Calculated properties

We ran ωB97M-V//PBE0-D3(BJ) on the gas-phase reaction Al(N(CH3)2)(CH3)2 → Al(N(CH3)2)(CH3) + CH3 (remark: not checked against measurements) and found that its ΔH_rxn at 298 K is 362.5 kJ mol⁻¹.

When the gas-phase reaction WCl5 + SiH(NH2)3 → WHCl4 + SiCl(NH2)3 (second reactant: a molecular model of a hydride on nitride; surface modeled: silicon nitride) is calculated with CCSD(T)//ωB97X-D3(BJ) (remark: not checked against measurements; strong spin-orbit coupling is left out), the heat of reaction ΔH at 298 K is -30.7 kJ mol⁻¹.

When the formation of RuH(CH3O)(CO)4 from Ru(CO)4 and CH3OH by gas-phase oxidative addition is calculated with r2SCAN-D4//ωB97X-D3(BJ) (remark: the same calculation in ωB97M-V missed its lab check on transition metals' reaction enthalpies), the heat of reaction ΔH at 298 K is -38.1 kJ mol⁻¹.

When the gas-phase reaction CH3CH(CH3)NH2 → CH3CHNH2 + CH3 is calculated with ωB97M-V//PBE0-D3(BJ), the ΔH_rxn at 298 K is 344.8 kJ mol⁻¹.